## Hg3SSe2 in Cmc21, (100) surface, 12.8 Å film
GGA-PBEsol results
surface energy: 0.2 J/m²

## VPd2 (100) in Immm, thickness t = 9.4 Å
r²SCAN results
density of states within about 0.2 eV of the Fermi level: 1.052 states/eV per atom

## Mo2Ru3Co3 in P-6m2, neutral missing Mo atom (V_{Mo}) (site 1 of 2), 24 atoms per supercell
rMS-RPBEl results
density of states within about 0.4 eV of the Fermi level: 1.015 states/eV per atom
spin polarisation near the Fermi level: -17.85 %
net spin moment of the cell: 11.74 μB
largest spin moment on one atom: 1.445 μB

## TiNi4Al5 (101) in P4/mmm, thickness t = 11.2 Å
DFT-LDA results
density of states within about 0.2 eV of the Fermi level: 0.647 states/eV per atom

## MgCu2SnSe4 in Pmn21
r2SCAN+rVV10 results
hole mass (harmonic mean over directions): 0.233 m_e

## Sr4RuFe3O12 in P4/mmm, neutral Fe vacancy (site 1 of 3), 40-atom cell, from the pure elements
GGA-PBEsol results
remark: doubtful: the cells may be in different spin or electronic states, so their differences needn't come from the stated change
formation energy: 4.3 eV

## V6CoRh in Pm-3
DFT-LDA results
density of states within about 0.4 eV of the Fermi level: 1.056 states/eV per atom

## SrRuGe3 in P63/mmc, neutral Ge interstitial (Ge_{i}), supercell size: 30 atoms, reference: pure elements
GGA-PBEsol results
formation energy: 2.9 eV

## In2Ga2S3Se in Cm
rev-vdW-DF2 results
lowest optical phonon at the zone centre (negative if imaginary): 49.57 cm⁻¹

## β-Sr2SiO4 in P21/c, Re substituting for Sr (17-fold site), 1 in 16
GGA-PBEsol results
net spin moment of the cell: 3 μB

## CaZn3F8 in Cm, neutral F vacancy (site 2 of 8), 36-atom cell, from the pure elements
HSE results
formation energy: 5.6 eV

## D88 Zr5Si3, Ca on the Zr site (Ca_{Zr}) (15-fold site), sublattice concentration 1/20
GGA-PBEsol results
density of states within about 0.4 eV of the Fermi level: 0.523 states/eV per atom

## Co4GaSe8 in F-43m
vdW-DF3-opt1 results
calculated band gap: 0.0 eV

## Sc3Hf4Zr4 (001) in Immm, thickness t = 17.4 Å
r²SCAN results
work function: 3.3 eV

## Hf5Ti3Ru2 in P1
GGA-PBEsol results
volume: 18 Å³ per atom

## Ag3NO3Se in R3c, Br on the Se site (Br_{Se}), sublattice concentration 1/4
LAK results
remark: doubtful: it includes the strain energy of another functional's geometry
substitution energy: 5.3 eV

## PtAuAg2 (11-20) in P-6m2, thickness t = 7.0 Å
r²SCAN results
surface energy: 1.3 J/m²

## CsRbO (11-20) in R3m, thickness t = 8.2 Å
GGA-PBEsol results
ionization potential: 2.1 eV

## Cu2Al, (001)-oriented slab, around 11 angstroms thick, outermost aluminum swapped out for silver
GGA-PBEsol results
mean distance to the nearest neighbour: 2.524 Å
height between the outermost atoms: 9.557 Å
distance from a replaced site to the nearest atom of the rest of the film: 2.595 Å

## Pd4Ag2Hg in Immm
GGA-PBEsol results
volume: 16 Å³ per atom

## Ge2Si2C in Imm2, B on the Si site (B_{Si}) (site 1 of 4), sublattice concentration 1/20
r2SCAN+SOC results
remark: doubtful: it includes the strain energy of another functional's geometry
substitution energy: -0.5 eV

## Re4Al11 in P-1, neutral C interstitial, 30-atom cell, Re-rich
DFT-LDA results
remark: doubtful: it includes the strain energy of another functional's geometry
formation energy: 1.4 eV

## Sr4Ca3 in I4/mmm
HSE results
remark: doubtful: it includes the strain energy of another functional's geometry
formation energy: 0.0 eV per atom

## LiLuNiSn in F-43m, neutral O at an interstitial site (O_{i}), 32 atoms per supercell
r2SCAN-L results
calculated gap between filled and empty levels: 0.159 eV

## Ni3Fe in R-3m
GGA-PBEsol results
calculated band gap: 0.0 eV

## LaIr4Ge6 in I-42m, (001) surface, 4.5 Å film
r2SCAN+SOC results
work function: 4.9 eV

## wolframite-type scandium tantalate in P2/c, Al on the Sc site (Al_{Sc}), sublattice concentration 1/4
HSE results
calculated widest gap near the Fermi level: 5.631 eV
calculated gap between filled and empty levels: 5.631 eV

## rubidium iodate (110) in Pmn21, thickness t = 10.9 Å
rSCAN results
electron affinity: 2.2 eV

## BSeS in P-1, As on the Se site (As_{Se}), sublattice concentration 1/12
HSE12s results
calculated widest gap near the Fermi level: 1.196 eV
calculated gap between filled and empty levels: 1.194 eV
net spin moment of the cell: 1 μB
largest spin moment on one atom: 0.223 μB

## Cs2RbKCd4Sb2As2 in P1
r²SCAN results
formation energy: -0.5 eV per atom

## MoNi5 in F-43m, Fe on the Mo site (Fe_{Mo}), sublattice concentration 1/4
MACE-MPA-0 (machine-learned potential) results
substitution energy: 0.7 eV

## SnGe3SeTe3 in Pm, In substituting for Sn, 1 in 4
r²SCAN results
lattice constant a: 7.256 Å
lattice constant b: 4.179 Å
lattice constant c: 7.840 Å
mean distance from the doped site to its 6 nearest neighbours: 3.119 Å
change in volume per atom: -0.814 %